Computed values

G0W0 with the Wannier-Mott model (from r2SCAN) run on GaLaN2 (space group Pbca, #61) (remark: with the binding by the Wannier-Mott model) finished: theoretical optical gap by G0W0 and the Bethe-Salpeter equation = 3.07 eV
DFT (PBEsol) run on SrAg4Au (space group P-6m2), (30-31) surface finished: surface energy = 0.9 J/m2